We ran one-shot HSE06 on r²SCAN+rVV10 orbitals and geometries on a polar o-phase (Pca21) Hf0.5Zr0.5O2 (010) film with 6 layers of metal ions and vacuum on both sides (P ∥ c, alternating Hf/Zr planes, 1 NH3(ads)/27 Å² on each face) (remark: not checked against measurements; sensitive to the arrangement of H; the k-mesh can miss a band edge) and found that its electron affinity (EA) based on the bulk conduction band edge, averaged over the top and bottom surfaces is 0.62 eV.
We ran one-shot HSE06 on r²SCAN+rVV10 orbitals and geometries on a suspended 5-cation-layer-thick membrane cut parallel to the (110) plane of polar orthorhombic HfO2 (Pmn2_1) (hkl for a 3.4 × 5.1 × 3.8 Å cell, ε_biax = +3%, bare) (remark: not checked against measurements; the k-mesh can miss a band edge) and found that its electron affinity (EA) based on the bulk conduction band edge, averaged over the top and bottom surfaces is 2.70 eV.
When a free-standing (001) film of 6 cation layers cut from β (C2/m) Ga2O3 (indexed on a 12.2 × 3.0 × 5.8 Å cell, 2×1 cell, with 1 × (O added as a peroxide) on each face per 37 Å² cell) is calculated with r²SCAN+rVV10 (remark: not checked against measurements; the k-mesh can miss a band edge), the electron affinity (EA) based on the bulk conduction band edge, averaged over the top and bottom surfaces is 4.96 eV.
When a polar o-phase (Pca21) ZrO2 (100) film with 6 layers of metal ions and vacuum on both sides (P ∥ c, 2 NH3(ads) per face, 26 Å² cell) is calculated with one-shot HSE06 on r²SCAN+rVV10 orbitals and geometries (remark: not checked against measurements; the lowest empty level may be a vacuum state; sensitive to the arrangement of H; the k-mesh can miss a band edge), the electron affinity averaged over both surfaces is 0.61 eV and the computed band gap (counting any surface states) is 4.60 eV.
When a free-standing (101)-cut membrane of rutile-structured TiO2 (P42/mnm) comprising 6 cationic layers (2×1 surface unit cell, area 50 Å², H2O adsorbed on both sides, 5 on each) is calculated with one-shot HSE06 on r²SCAN+rVV10 orbitals and geometries (remark: not checked against measurements; some molecules are loosely bound and turn easily; sensitive to the arrangement of H; one-shot gaps come out too wide in this compound; the k-mesh can miss a band edge), the electron affinity from the bulk band edge for the surface with the higher vacuum level is 3.01 eV and the E_vac − E_CBM(bulk) at the face with the lower vacuum level is 2.75 eV.
When a free-standing (0001) film of 6 cation layers cut from hexagonal (P-3m1) La2O3 (bare slab, Miller indices for a 3.9 × 3.9 × 6.1 Å cell) is calculated with HSE06 on r²SCAN+rVV10 geometries (remark: not checked against measurements; the k-mesh can miss a band edge), the electron affinity (EA) based on the bulk conduction band edge, averaged over the top and bottom surfaces is 0.90 eV.
We ran r²SCAN+rVV10 on a wurtzite AlN (10-10) slab model (space group P63mc, 6 cation layers, no substrate) (3×2 surface cell, no adsorbates) (remark: not checked against measurements; the k-mesh can miss a band edge) and found that its electron affinity (EA) based on the bulk conduction band edge, averaged over the top and bottom surfaces is 1.34 eV.
When a free-standing (101)-cut membrane of rutile-structured SnO2 (P42/mnm) comprising 6 cationic layers (double-sided HF adsorption, 3 per side per 27 Å² cell) is calculated with r²SCAN+rVV10 (remark: not checked against measurements; some molecules are loosely bound and turn easily; sensitive to the arrangement of H; the k-mesh can miss a band edge), the electron affinity (EA) based on the bulk conduction band edge, averaged over the top and bottom surfaces is 7.07 eV.
We ran HSE06 on r²SCAN+rVV10 geometries on a free-standing rock-salt (Fm-3m) MgO(110) slab with 3 cation layers (clean surface) (remark: not checked against measurements; the k-mesh can miss a band edge) and found that its electron affinity (EA) based on the bulk conduction band edge, averaged over the top and bottom surfaces is -1.18 eV.